Simulation summary

* MoF5 adsorbed on Mo(110): rev-vdW-DF2 (remark: this method missed its lab check on binding energies; some starts fell apart, so it may be short-lived) harmonic free energy of adsorption at 10 Pa (200 °C) -2.54 eV, harmonic free energy of adsorption at 10 Pa (300 °C) -2.25 eV, harmonic free energy of adsorption at 10 Pa (400 °C) -1.96 eV
* MoO2Br2 surface species on an MoSi2(112) slab (tetragonal, Si-terminated): optB88-vdW//rev-vdW-DF2 (remark: the same calculation in rev-vdW-DF2 missed its lab check on binding energies; some starts fell apart, so it may be short-lived) harmonic free energy of adsorption at 10 Pa (200 °C) -1.66 eV, harmonic free energy of adsorption at 10 Pa (300 °C) -1.38 eV, harmonic free energy of adsorption at 10 Pa (400 °C) -1.09 eV
* adsorbed CH3CH(CH3)NH2 on Al-terminated θ-CuAl2(001): rev-vdW-DF2 (remark: this method missed its lab check on binding energies) harmonic free energy of adsorption at 10 Pa (200 °C) 0.12 eV, harmonic free energy of adsorption at 10 Pa (300 °C) 0.38 eV, harmonic free energy of adsorption at 10 Pa (400 °C) 0.63 eV
* adsorbed IrO2 on Ir(111): optB88-vdW//rev-vdW-DF2 (remark: the same calculation in rev-vdW-DF2 missed its lab check on binding energies) harmonic free energy of adsorption at 10 Pa (200 °C) -2.72 eV, harmonic free energy of adsorption at 10 Pa (300 °C) -2.44 eV, harmonic free energy of adsorption at 10 Pa (400 °C) -2.17 eV
* SiI3N(CH3)2 adsorbed on Si-terminated C49-TiSi2(021) (axes a < c < b): optB88-vdW//rev-vdW-DF2 (remark: the same calculation in rev-vdW-DF2 missed its lab check on binding energies; some starts fell apart, so it may be short-lived) harmonic free energy of adsorption at 10 Pa (200 °C) 0.50 eV, harmonic free energy of adsorption at 10 Pa (300 °C) 0.79 eV, harmonic free energy of adsorption at 10 Pa (400 °C) 1.09 eV
* cyclo[CH(CH2CH3)CH2CH2CH2CH2] surface species on ruthenium (0001): rev-vdW-DF2 (remark: this method missed its lab check on binding energies) harmonic free energy of adsorption at 10 Pa (200 °C) 0.36 eV, harmonic free energy of adsorption at 10 Pa (300 °C) 0.62 eV, harmonic free energy of adsorption at 10 Pa (400 °C) 0.88 eV
* adsorbed CH3 on Rh(211): r²SCAN+rVV10//rev-vdW-DF2 (remark: the same calculation in rev-vdW-DF2 missed its lab check on binding energies; the slab's lower magnetic state isn't used) harmonic free energy of adsorption at 10 Pa (200 °C) -1.20 eV, harmonic free energy of adsorption at 10 Pa (300 °C) -0.97 eV, harmonic free energy of adsorption at 10 Pa (400 °C) -0.73 eV
* SiClI3 adsorbate on PtSi(011) with Si termination, indexed with axes b < a < c: optB88-vdW//rev-vdW-DF2 (remark: the same calculation in rev-vdW-DF2 missed its lab check on binding energies; a pose with a barely broken bond is lower; some starts fell apart, so it may be short-lived) harmonic free energy of adsorption at 10 Pa (200 °C) 0.51 eV, harmonic free energy of adsorption at 10 Pa (300 °C) 0.78 eV, harmonic free energy of adsorption at 10 Pa (400 °C) 1.04 eV
* NO adsorbed on Si-terminated IrSi(011) (axes b < a < c): r²SCAN+rVV10//rev-vdW-DF2 (remark: the same calculation in rev-vdW-DF2 missed its lab check on binding energies) harmonic free energy of adsorption at 10 Pa (200 °C) -0.23 eV, harmonic free energy of adsorption at 10 Pa (300 °C) 0.03 eV, harmonic free energy of adsorption at 10 Pa (400 °C) 0.29 eV
* adsorbed BCl3 on W(110): r²SCAN+rVV10//rev-vdW-DF2 (remark: the same calculation in rev-vdW-DF2 missed its lab check on binding energies) harmonic free energy of adsorption at 10 Pa (200 °C) -1.13 eV, harmonic free energy of adsorption at 10 Pa (300 °C) -0.87 eV, harmonic free energy of adsorption at 10 Pa (400 °C) -0.62 eV
* CH4 adsorbed on the Al-terminated RuAl(100) surface: optB88-vdW//rev-vdW-DF2 (remark: the same calculation in rev-vdW-DF2 missed its lab check on binding energies) harmonic free energy of adsorption at 10 Pa (200 °C) 0.64 eV, harmonic free energy of adsorption at 10 Pa (300 °C) 0.79 eV, harmonic free energy of adsorption at 10 Pa (400 °C) 0.93 eV
* Si(CH3)3(OC(CF3)(CHC(CF3)(O))) adsorbate on the (111) surface of copper: r²SCAN+rVV10//rev-vdW-DF2 (remark: the same calculation in rev-vdW-DF2 missed its lab check on binding energies) harmonic free energy of adsorption at 10 Pa (200 °C) -0.04 eV, harmonic free energy of adsorption at 10 Pa (300 °C) 0.28 eV, harmonic free energy of adsorption at 10 Pa (400 °C) 0.60 eV